DFT results

Q: What does HSE06 hybrid DFT give for a neutral barium vacancy defect (Vac_Ba) (4-fold site) in Sn2BaO3 (space group No. 5) (36-atom supercell)?
A: The computed largest energy gap near the Fermi level is 1.844 eV and the computed gap between the highest occupied and lowest unoccupied levels is 0.000 eV.

Q: What does r2SCAN meta-GGA give for Cl substituting for F (site 3 of 4) in NaVF4 (space group P21/c) (1 in 32)?
A: The computed largest energy gap near the Fermi level is 0.785 eV and the computed gap between the highest occupied and lowest unoccupied levels is 0.690 eV.